Calculated properties

Calculations on the reaction Si3H8(g) → Si2H5* + SiH3* (dissociative adsorption) at two top atoms that surface each other across a trough (bare Si and bare Si) on otherwise H-terminated Si(110) (1.25 nm² cell) with rev-vdW-DF2//r2SCAN+rVV10 (remark: not checked against measurements) yield an E_ads before reaction (negative = bound) of -0.55 eV and an energy of the product relative to the separated reactants of -2.51 eV.

With rev-vdW-DF2//r2SCAN+rVV10, we obtain for the etch step (*O)SiCl3 + HF(g) → *OH + SiCl3F(g) (HF breaking the last Si-O back bond; once the site has reacted with 2 HCl) on amorphous SiO₂ slab terminated with OH at an areal density of 4.1 nm⁻² (at the Si that starts bonded to O at 1.61, Cl at 2.01, Cl at 2.03 and Cl at 2.04 Å, whose 1.61 Å bond breaks, 1.45 nm² cell) (remark: not checked against measurements; one patch of a glass that a learned potential made; one site of one small amorphous model; the surface is metastable, as it has a lower form) an adsorption energy E_ads before reaction (negative = exothermic) of -0.59 eV, a ΔE (separated reactants → separated products) of -0.08 eV, a reaction energy from separated reactants to separated products at the most favorable site found of -0.26 eV and a reaction energy from separated reactants to adsorbed products of -0.35 eV.